Computed values

With DFT-PBEsol, we obtain for monoclinic Ti3SrO7 in P21/m, #11 (ε = +2% along [100], all other strain components zero) an electron effective mass of 1.55 m_0. Calculations on LaYO3 in P2/c with HISS (remark: doubtful) yield a hole effective mass mh* harmonically averaged over directions of 1.140 m_0. Calculations on orthorhombic CuNCO in Cmcm, #63 with rVV10 yield a volume per atom of 13.6 A^3/atom. Calculations on rhombohedral MoVCl6 in R-3, #148 with DFT (LDA) (remark: doubtful: it includes the strain energy of another functional's geometry) yield a ΔEf of -1.23 eV/atom.